Li2O (P4_2/mnm)
functional: HSE06
calculated smallest direct gap: 5.190 eV

WNi3 (Pm-3m)
functional: HSE06
calculated band gap: 0.00 eV